Computed values

diamond cubic Si (space group Fd-3m), Pt on Si's site next to S on Si's site, charge +1, spin 1/2, about C1 symmetry, nucleus: S with 3 Si at 2.33 Å and 1 Pt at 2.45 Å, part of the defect, 2.45 Å from the atom with the most spin by DD-PBE0 on HSE06 geometries => quadrupole coupling eQVzz/h of ³³S 15.5 MHz, net spin on the atom (in its Voronoi cell) 0.022 electrons